Simulation summary

When rhombohedral Li₂ZrTeO₆ (R3) is calculated with r²SCAN, the effective mass of electrons is 0.77 mₑ.
We ran SCAN on cubic cesium tin tribromide (Pm-3m) and found that its effective mass of electrons is 0.13 mₑ.
When GeSi2O6 (C222) (+1% uniaxial strain along [001], other dimensions held) is calculated with DFT-LDA, the effective mass of electrons is 0.54 mₑ.
We ran GGA-PBEsol on a sheet of Bi3SbTe6 (+0.8% biaxial strain in its plane) and found that its effective mass of electrons is 0.09 mₑ.
We ran GGA-PBEsol on GeSi3O8 (P3) and found that its effective mass of electrons is 0.62 mₑ.
When rhombohedral InAlO₃ (R-3) is calculated with r²SCAN, the effective mass of electrons is 0.30 mₑ.
We ran DFT-LDA on monoclinic Cd₂SSe (Cm) ([100], [010] shear strain component = +3%) and found that its effective mass of electrons is 0.07 mₑ.
When orthorhombic potassium trisulfide (Cmc2₁) is calculated with TPSS, the effective mass of electrons is 0.59 mₑ.
When trigonal Zn₂SeTe (P3m1) is calculated with GGA-PBE, the effective mass of electrons is 0.10 mₑ.
We ran AM05 on lead-tin yellow type I (Pb₂SnO₄) (P4₂/mbc) (at 6 GPa) and found that its effective mass of electrons is 0.28 mₑ.
When monoclinic titanium orthosilicate (C2) (under biaxial strain of +2% in the (010) plane) is calculated with GGA-PBEsol (remark: doubtful), the effective mass of electrons is 2.02 mₑ.
We ran PBE+D3(BJ) on Al2SeS (P-6m2) and found that its effective mass of electrons is 0.68 mₑ.
We ran GGA-PBEsol on monoclinic Si₂GeN₄ (P2₁/m) (under biaxial strain of +1.2% in the (100) plane) and found that its effective mass of electrons is 0.42 mₑ.
When tetragonal AlSiGeNbO₈ (I-4m2) is calculated with GGA-PBEsol, the effective mass of electrons is 1.59 mₑ.
When corundum-type indium sesquioxide is calculated with GGA-PBEsol, the effective mass of electrons is 0.15 mₑ. When In2O3 (Ia-3) is measured, the electron mass is 0.3 m_e (density-of-states).
We ran GGA-PBE on Cd3Hg3Be5ZnS12 (P31m) (-4.5% biaxial strain in the (0001) plane, other dimensions held) and found that its effective mass of electrons is 0.17 mₑ.